First-principles data

When tetragonal MoSn2O6 in P4_2/mnm, #136 is calculated with LDA, the net moment is 0.12 μB/atom.
When monoclinic Cr2In4Se7S in Cm, #8 is calculated with GGA-PBEsol, the net moment is 0.47 μB/atom.
When the (110) face of tetragonal TiCoNiCu in P4mm, #99 (8.4 Å thin film) is calculated with AM05, the net moment is 0.07 μB/atom.
When the (110) face of tetragonal Co2PtNiAl2 in P4mm, #99 (3.9 Å thin film) is calculated with PBEsol+SOC, the net moment is 0.44 μB/atom.
We ran GGA-PBEsol on a (001) film of Ir2O2F3 (about 11 Å thick (on the ordered crystal's own axes), with Br for the outermost F) and found that its net moment is 0.07 μB/atom.
When the (100) face of tetragonal Co2Zn2Ga in P4/mbm, #127 (8.8 Å thin film) is calculated with AM05, the net moment is 0.19 μB/atom.
When monoclinic Mn2NiPtS4O16 in C2/m, #12 is calculated with HSEsol, the net moment is 0.42 μB/atom.
We ran GGA-PBEsol on RbMnVCl6 in P312 and found that its net moment is 0.78 μB/atom.
We ran HSE on the (10-10) face of hexagonal CoPt5 in P-62m, #189 (4.1 Å thin film) and found that its net moment is 0.90 μB/atom.
We ran GGA-PBEsol on orthorhombic Co4PtNi in Pmm2, #25 and found that its net moment is 1.28 μB/atom.
When the (10-11) face of trigonal CaIr2O6 in P-31m, #162 (13.2 Å thin film) is calculated with MVS, the net moment is 0.37 μB/atom.
When monoclinic GdCoB2 in Cc, #9 is calculated with BEEF-vdW, the net moment is 1.75 μB/atom.